First-principles data

r²SCAN+rVV10 predicts that YMn2B2 in No. 139 has a density of states within about 0.4 eV of the Fermi energy of 0.453 states/eV per atom, a spin polarization near the Fermi level of -17.19 % and a max. atomic spin moment ms of 2.192 μB. r²SCAN gives a Br_Se center (next to 3 Mo and 1 Y) in YMo6Se8 in No. 148 (1-in-16 replacement) a density of states within about 0.4 eV of the Fermi energy of 0.277 states/eV per atom. r²SCAN predicts that a He_i^{×} center in Pd7Ag in No. 225 (32 atoms/cell) has a density of states within about 0.4 eV of the Fermi energy of 1.279 states/eV per atom. r²SCAN gives a V_Ni^{×} center (site 2 of 4) in Ni4AuAgIn6 in No. 10 (36 atoms/cell) a density of states within about 0.4 eV of the Fermi energy of 0.451 states/eV per atom. SOGGA gives a Cu_Co center in Mn2CoAl2B2 in No. 65 (1-in-5 replacement) a density of states within about 0.4 eV of the Fermi energy of 0.578 states/eV per atom, a spin polarization near the Fermi level of 7.81 %, a total spin magnetic moment of the cell of 2.893 μB and a max. atomic spin moment ms of 0.321 μB. SOGGA predicts that HfZr5FeNi in No. 42 has a density of states within about 0.4 eV of the Fermi energy of 1.068 states/eV per atom, a spin polarization near the Fermi level of -2.27 % and a max. atomic spin moment ms of 0.463 μB. MS1 predicts that a neutral Si-on-Pt antisite (5-fold site) in La2Pt3AgSi4 in P-4m2 (40-atom cell) has a density of states within about 0.4 eV of the Fermi energy of 0.384 states/eV per atom. HISS gives a Ba_La center in LaRhP in No. 109 (1-in-10 replacement) a density of states within about 0.4 eV of the Fermi energy of 0.383 states/eV per atom.